Calculated properties

DFT (r2SCAN) predicts that Hf7ZrO16 (P1) has a shear modulus G of 117 GPa and an E of 298 GPa.

r2SCAN+U gives the (10$\bar{1}$4) surface of Mo$_{12}$CrFe$_7$O$_{48}$ (R3) (on: cation) a ΔE$_{ads}$(H$_2$O) at a metal/metalloid cation site of -1.22 eV, a ΔE$_{ads}$(NH$_3$) at a metal/metalloid cation site of -1.72 eV and an adsorption energy difference (H$_2$O minus NH$_3$) at a metal or metalloid cation site of 0.50 eV.

DFT (r2SCAN) gives Hf$_4$Zn$_2$N$_3$ (P6$_3$/mmc) a heat of formation of -1.3 eV per atom.

DFT (r2SCAN) predicts that SnCs$_4$F$_3$ (I$\bar{4}$3m) has a cell volume per atom of 33 A^3/atom.

DFT (r2SCAN) gives Na$_7$Ba$_4$CaMg$_4$SiO$_{32}$P$_7$ (P1) a heat of formation of -2.9 eV per atom.

DFT (r2SCAN) gives Ni$_4$MnHf (F$\bar{4}$3m) a cell volume per atom of 13 A^3/atom.

DFT (r2SCAN) gives ZrCaCs$_2$Te$_4$ (P2/m) a calculated band gap of 0.6 eV.

r2SCAN+rVV10 predicts that Al$_2$Ga$_2$ZnMgTe$_2$Se$_6$ (P2) has a cell volume per atom of 26 A^3/atom.

r2SCAN+rVV10 predicts that Ga$_2$Li$_5$C$_{12}$ (P$\bar{3}$m1) has a shear modulus G of 70 GPa and an E of 173 GPa.

DFT (r2SCAN) predicts that Al$_3$LiSiB$_2$O$_{10}$ (Pc) has a bulk modulus K of 229 GPa.

r2SCAN+rVV10 predicts that the (111) surface of SnCaTe$_2$ (P4/nmm) has a surface energy of 0.4 J/m2.

DFT (r2SCAN) predicts that the (113) surface of Au$_{13}$AgCu$_8$Pd$_2$ (Cmmm) has a surface energy of 1.2 J/m2.

RPBE predicts that the (100) surface of GaFe$_9$ (P4/m) (remark: on (100), next to Fe) has a final-state energy E$_{FS}$ for N$_2$ dissociation (adjacent fragments, RPBE) of -1.09 eV.

r2SCAN+rVV10 predicts that triclinic GdGe15Te31I (P1) has a bulk modulus K of 18 GPa.

r2SCAN+rVV10 gives Rb2LiCuMg2Te4 (C222) a calculated min. direct gap of 2.56 eV.

r2SCAN+rVV10 gives In$_{15}$MnCdAg$_{15}$Se$_{16}$S$_{16}$ (P2) a density of 5.33 g/cm3, a decomposition energy ΔE$_d$ (compound minus competing phases) of 20 meV/atom and a cohesive energy (E$_{coh}$) of 3.42 eV per atom.

DFT (r2SCAN) predicts that InAu$_2$Sc (Cmcm) has a bulk modulus K of 101 GPa.

r2SCAN+rVV10 gives K2GeTeS2 (C2/m) a magnetic moment of 0.0 μ_B/atom.

DFT (r2SCAN) gives the (0001) surface of Be$_2$HfC$_2$ (P$\bar{3}$m1) a surface energy of 1.9 J/m2.

DFT (r2SCAN) gives the (201) surface of ZnH$_2$O (P2$_1$3) a surface energy of 0.2 J/m2.

DFT (r2SCAN) predicts that post-perovskite IrNaO$_3$ has a bulk modulus K of 110 GPa.

DFT (r2SCAN) predicts that the (010) surface of Ti2Pd5 (C2/c) has a surface energy of 1.7 J/m2.

DFT (r2SCAN) gives Cu$_2$Pt$_{13}$Ni$_3$ (P31m) a bulk modulus K of 242 GPa.

DFT (r2SCAN) predicts that the (2-1-12) surface of AlHf3N5 (P-31m) has a surface energy of 1.0 J/m2.

DFT (r2SCAN) predicts that Ta$_8$N$_{13}$ (Amm2) has a density of 10.01 g/cm3, a decomposition energy ΔE$_d$ (compound minus competing phases) of 37 meV/atom, a cohesive energy (E$_{coh}$) of 7.24 eV per atom and an electronic density of states at the Fermi level N(E$_F$) of 0.25 per eV per atom.

r2SCAN+rVV10 predicts that the (1 0 0) surface of monoclinic GdAu15Se16 (P2/m) has a surface energy of 0.2 J/m2.

DFT (r2SCAN) gives Ti5Si3B (P63/mcm) a density of 4.43 g/cm3, a decomposition energy ΔE$_d$ (compound minus competing phases) of 33 meV/atom, a cohesive energy (E$_{coh}$) of 5.67 eV per atom and an electronic density of states at the Fermi level N(E$_F$) of 0.70 per eV per atom.

hybrid DFT (HSE06) predicts that HfGe$_2$O$_6$ (C2/c) has a calculated min. direct gap of 5.96 eV.

DFT (r2SCAN) gives Nb$_6$Ta$_6$Cu$_{13}$O$_{36}$ (C2/m) (remark: the magnetic order is undecided) a maximum local magnetic moment of 0.07 μ_B, a magnetic polarization J of 0.01 T and an absolute value of the spin polarization at E$_F$ of 87 %.

DFT (r2SCAN) predicts that Zr$_5$Sc$_3$Li$_2$N$_9$ (Pm) has a shear modulus G of 134 GPa and an E of 324 GPa.

DFT (r2SCAN) gives Cu$_2$Si$_2$O$_5$ (Cmcm) a density of 3.09 g/cm3, a decomposition energy ΔE$_d$ (compound minus competing phases) of 108 meV/atom and a cohesive energy (E$_{coh}$) of 5.56 eV per atom.

RPBE predicts that the (001) surface of Ga$_4$ZnCu$_{11}$ (Cmm2) (slab: large) (remark: relaxed again to a volume 8% larger than its try's) has a RPBE ΔE$_{ads}$(*H) of -0.08 eV, a CH$_3$ adsorption energy (RPBE) of 1.01 eV and a ΔE_H* − ΔE_CH$_3$* from RPBE of -1.09 eV.